DFT results

When Ra3AlN3 (P21/c) is calculated with revTPSS, the volume per atom is 21 Å3/atom.
We ran r2SCAN+rVV10 on Sr6Ca2YO9 (R-3) and found that its shear modulus is 68 GPa and its modulus of elasticity is 169 GPa.